{"compound": "calcium iridium germanide Ca3Ir2Ge3", "space_group": "Cmcm, No. 63", "method": "r²SCAN", "EFG tensor eigenvalue V_zz for Ir [×10²¹ V/m²]": 14.9, "asymmetry parameter of the electric field gradient at Ir": 0.32, "magnitude of the Ir quadrupole coupling constant [MHz]": 294, "highest zero-field quadrupole resonance frequency of the Ir nuclei [MHz]": 149}
{"compound": "Ru-Rh-Pt compound Ru3Rh3Pt", "space_group": "P63/m, No. 176", "method": "r²SCAN", "EFG tensor eigenvalue V_zz for Pt [×10²¹ V/m²]": -1.31, "asymmetry parameter of the electric field gradient at Pt": 0.00}
{"compound": "a-ScO1.29N0.14/InAlAs2 insulator-semiconductor interface", "method": "r²SCAN", "remark": "a learned potential made the glass; this method failed its lab check", "insulator mass density ρ [g/cm³]": 3.642, "insulator ε_∞": 4.440}
{"compound": "Bi2SiO5 (110) on a Ga2AsP (112) [zincblende (110)] substrate", "method": "r²SCAN+rVV10 with HSE06 band edges", "remark": "this method missed its lab check", "ΔE_c (Bi2SiO5 relative to Ga2AsP) [eV]": -0.70}
{"compound": "Ag3AsS4", "space_group": "Pmn21, No. 31", "method": "GW (G₀W₀@r²SCAN)", "calculated band-gap energy [eV]": 1.75}
{"compound": "HgIn4As4Se", "space_group": "R3m, No. 160", "method": "r²SCAN+rVV10", "EFG tensor eigenvalue V_zz for Hg [×10²¹ V/m²]": -19.4, "asymmetry parameter of the electric field gradient at Hg": 0.00, "magnitude of the Hg quadrupole coupling constant [MHz]": 182, "highest zero-field quadrupole resonance frequency of the Hg nuclei [MHz]": 90.9}
{"compound": "shandite-type Pd3Tl2S2", "method": "r²SCAN", "width of the hyperbolic region [eV]": 0.00}
{"compound": "Cu6InO8Cl", "space_group": "Fm-3m", "method": "r²SCAN", "Weiss temperature [K]": 87}